Computed values

crystal & space group & functional & remark & result \\
\hline
scandium cobalt sulfide (Sc₇Co₂S₂) & Imm2, orthorhombic & DFT-r2SCAN & - & net magnetic moment μ 0.00 μB/atom \\
Y₂Au₂In intermetallic & P4/mbm, tetragonal & DFT-r2SCAN & metallic, and in good metals electrons carry most of the heat & Wiedemann–Franz electronic thermal conductivity at 300 K 17 W m⁻¹ K⁻¹; Pugh ratio (K/G) 2.51; P-wave velocity V_P 3.75 km/s; v_t 1.91 km/s; Debye velocity 2.14 km/s; Θ_D 223 K; minimum phonon thermal conductivity 0.51 W m⁻¹ K⁻¹ \\
LaRh5Si2 & Immm & DFT-r2SCAN & - & elastic tensor component C11 242 GPa; elastic tensor component C12 137 GPa; elastic tensor component C13 130 GPa; elastic tensor component C22 298 GPa; elastic tensor component C23 151 GPa; elastic tensor component C33 246 GPa \\
yttrium scandium telluride (YSc₂Te₄) & Cmcm, orthorhombic & r2SCAN+rVV10 & - & main component V_zz of the EFG tensor at Y 7.05 ×10²¹ V/m²; EFG asymmetry (Y) 0.82; main component V_zz of the EFG tensor at Sc -0.46 ×10²¹ V/m²; EFG asymmetry (Sc) 0.39; magnitude of the Sc quadrupole coupling constant 2.43 MHz; position of the highest-frequency peak in the scandium NQR spectrum 0.512 MHz \\